Task: estimate the HSE06 on r2SCAN geometries result for an O atom (neighbours Zn at 2.01 Å (which has 4 O), In at 2.13 Å (5 O), In at 2.15 Å (5 O), Zn at 2.16 Å (4 O); 2.31 Å from the defect) at an O vacancy (charge +2; the missing O was bonded to 2 In, 1 Ga and 1 Zn; nearest metals In at 2.3 Å, In at 2.3 Å, Zn at 2.5 Å, Ga at 2.9 Å and In at 3.3 Å) in amorphous oxide with a metal composition of In:Ga:Zn = 5:1:3 (remark: such values missed their lab check; a learned potential made the glass; the structure isn't a minimum in HSE06; includes a lasting rearrangement of the glass; the sign means little, as η is near 1).
Answer: oxygen-17 quadrupolar coupling C_Q -2.06 MHz and quadrupolar asymmetry parameter η_Q 0.82

Task: estimate the r2SCAN with semicore states result for an O atom (bonded to 2 In, 1 Ga and 1 Zn at 1.91 to 2.24 Å) (the higher in coupling of 2 such) in amorphous oxide with a metal composition of In:Ga:Zn = 3:1:1 (sample 1, generated by quenching, no defect introduced) (remark: such values missed their lab check; a learned potential made the glass).
Answer: oxygen-17 quadrupolar coupling C_Q 2.88 MHz

Task: estimate the LAK on r2SCAN geometries result for an O atom (bonded to 1 In and 2 Ga; 2.93 Å from the defect) at an O vacancy holding one H (charge -1; as H on metal; the missing O was bonded to 2 In and 1 Zn; nearest metals In at 2.1 Å, In at 2.1 Å, Zn at 2.2 Å, Zn at 2.7 Å and Zn at 3.6 Å) in low-density amorphous structure of InGaZnO₄ at 4.75 grams per cubic centimetre (remark: such values missed their lab check; a learned potential made the glass; metals trap two of the electrons, and in HSE06 such forms are almost never as stable as charge +1).
Answer: oxygen-17 quadrupolar coupling C_Q 4.69 MHz

Task: estimate the HSE06 on r2SCAN geometries result for an O atom (bonded to 2 Ga and 1 Zn; 2.95 Å from the defect) at an O vacancy holding two H (charge 0; as two H on metals; the missing O was bonded to 2 Ga and 1 Zn; nearest metals Ga at 1.9 Å, Ga at 2.0 Å, Zn at 2.2 Å, Ga at 3.1 Å and Ga at 3.2 Å) in amorphous oxide with a metal composition of In:Ga:Zn = 1:3:2 (remark: such values missed their lab check; a learned potential made the glass).
Answer: oxygen-17 quadrupolar coupling C_Q 5.10 MHz